| compound | symmetry | system | theory | remark | magnetic moment per atom [Bohr magnetons per atom] |
|---|---|---|---|---|---|
| TiCo2Pt | P4/mmm | - | HSE06 | doubtful | 0.47 |
| vanadium(IV) oxide | P63mc | - | rVV10+SOC | - | 0.33 |
| FeRhCoSi | F-43m | uniaxially strained by -2% along [001] | rev-vdW-DF2 | - | 1.16 |
| Fe2Ga2Ge | P-3m1 | - | PBEsol+SOC | not the ground state | 0.64 |
| Mn3PtN | P-4m2 | - | rev-vdW-DF2 | - | 0.00 |
| LiCrSe2 | R3m | - | HSE12s | - | 0.75 |
| rhombohedral perovskite lanthanum chromium oxide | - | - | WC | not the ground state | 0.60 |
| MnBeZn2O4 | I-42m | uniaxially strained by -2.4% along [110] | r²SCAN | - | 0.62 |
| MnSeF | P3m1 | +2.25% shear strain between [11-20] and [1-100] | r2SCAN+rVV10 | - | 1.33 |
| Mn2GaGe | Fm-3m | - | r²SCAN | - | 1.73 |
| Mo3Co2Ni | P-6m2 | - | HSE06 | - | 0.52 |
| RhCu | P4/mmm | - | r2SCAN+rVV10 | - | 0.50 |
| EuCuSF | P4/nmm | - | PBEsol+SOC | - | 1.74 |
| CaMn2Ge2 | Fmmm | - | r²SCAN | - | 1.53 |
| IrRuNi2Si2 | P4mm | - | vdW-DF-C09 | - | 0.02 |
| Er2SbO2 | I4/mmm | with the lattice vectors of La2SbO2 | PBEsol | - | 1.13 |
| MnFe2Al3 | Cmmm | - | r²SCAN | - | 0.00 |
| Fe5W3 | R32 | - | r²SCAN | - | 1.23 |
| BaRhCoP2 | I-4m2 | with the lattice vectors of BaRhCoAs2 | LDA | - | 0.11 |
| FeRh2Pb | I4/mmm | - | r²SCAN | - | 1.03 |
| Ni8Ga | I4/mmm | - | r2SCAN+rVV10 | - | 0.47 |
| CrNi5 | P-62m | - | LDA | - | 0.00 |
| MnNi7 | Fm-3m | ε_biax = -0.75% in the (001) plane | r²SCAN | - | 1.05 |
| VSnO4 | Cmmm | - | PBEsol | - | 0.17 |